Computed values

Task: estimate the HSE result for In1 Mn2 Rh1 (F-43m) (using the Mn2CoIn cell parameters) (remark: without LO-TO splitting).
Answer: ω_max(Γ) 214 cm^-1